Calculated properties

Q: What does harmonic transition-state theory on optB88-vdW//rev-vdW-DF2 give for the surface reaction Me-amd(ads) + H₂O(ads) → HMe-amd(ads) + OH(ads) on Ru(101̄5) (HMe-amd: N,N'-dimethylacetamidine, Me-amd: N,N'-dimethylacetamidinate) (remark: the same calculation in rev-vdW-DF2 missed its lab check on barriers; no saddle, as the path falls straight to the products)?
A: The log10 of the forward rate constant in s⁻¹ (200 °C, per site at unit coverages) is 8.3, the log10 of the forward rate constant in s⁻¹ (300 °C, per site at unit coverages) is 8.8, the log10 of the forward rate constant in s⁻¹ (400 °C, per site at unit coverages) is 9.1 and the log10 of the backward rate constant in s⁻¹ (300 °C, per site at unit coverages) is 7.9.

Q: What does harmonic transition-state theory on optB88-vdW//rev-vdW-DF2 give for HCOOH(a) → CHOH(a) + O(a) on the Mo(110) surface with a preadsorbed bromine density of 5.3 atoms/nm² (slab area 1.12 × 10⁻¹⁴ cm² per cell) (remark: the same calculation in rev-vdW-DF2 missed its lab check on clean surfaces' barriers; the layer rearranges into a higher form than its reference, and a lower one may exist; the barrier may be too high, as the path starts above the reactants' lowest state)?
A: The log10 of the forward rate constant in s⁻¹ (200 °C) is 9.7, the log10 of the forward rate constant in s⁻¹ (300 °C) is 10.3 and the log10 of the forward rate constant in s⁻¹ (400 °C) is 10.8.

Task: estimate the harmonic transition-state theory on rev-vdW-DF2 result for CH₃CH₂CH₂C* dissociation to CH₃CH₂CHC* + H* at the (211) surface of rhodium (remark: this method missed its lab check on barriers).
Answer: log10 of the forward rate constant in s⁻¹ (200 °C) 7.8, log10 of the forward rate constant in s⁻¹ (300 °C) 8.7, log10 of the forward rate constant in s⁻¹ (400 °C) 9.3 and log10 of the backward rate constant in s⁻¹ (300 °C, per site at unit coverages) 6.4